LaPdGa₃ (space group I4mm) / HSE06 hybrid DFT / density of electronic states g(E) within roughly 0.2 eV on either side of the Fermi level 0.349 states/eV per atom
NbNiCuAl (space group P-6m2) / LDA (VWN) / density of electronic states g(E) within roughly 0.2 eV on either side of the Fermi level 0.478 states/eV per atom
Zr₂WSi₆ (space group C222), same cell size and shape as Ta₂WSi₆ / vdW-DF2 / density of electronic states g(E) within roughly 0.2 eV on either side of the Fermi level 0.227 states/eV per atom
V2MoFe (space group Fm-3m) / DFT (PBEsol) / density of electronic states g(E) within roughly 0.2 eV on either side of the Fermi level 0.545 states/eV per atom / G_VRH 117.0 GPa / E_VRH 303.5 GPa / C11 473.7 GPa / C12 135.9 GPa / C44 91.23 GPa